Simulation summary

NbSnS₄ (space group P2/m, #10) was studied in r2SCAN+D3(BJ) (remark: doubtful: the cell and its end members may not have kept one structure), where its enthalpy of mixing ΔH_mix from the P3̄m1 end members SnS₂ and NbS₂ equals 70.64 meV atom⁻¹. Within r2SCAN+rVV10, NbSn₃S₈ (space group P3̄m1, #164) (remark: doubtful: it includes the strain energy of another functional's geometry) is found to have an enthalpy of mixing ΔH_mix from the P3̄m1 end members SnS₂ and NbS₂ of 64.61 meV atom⁻¹.